Calculated properties

Within r2SCAN+rVV10, Cs₆OTe₂ in Fm-3m, cubic is found to have a formation energy from the elements of -1.30 eV atom⁻¹.
C₈H₈Cl₂CoN₄S₂ in C2/c, monoclinic was studied in r2SCAN+rVV10, where its formation energy from the elements equals -0.15 eV atom⁻¹.
Within DFT (r2SCAN), In₂CuRh₄Ni in P4/mmm, tetragonal is found to have a formation energy from the elements of -0.21 eV atom⁻¹.
ZnCu₃Sr₄ in Pmm2, orthorhombic was studied in DFT (r2SCAN), where its formation energy from the elements equals -0.07 eV atom⁻¹.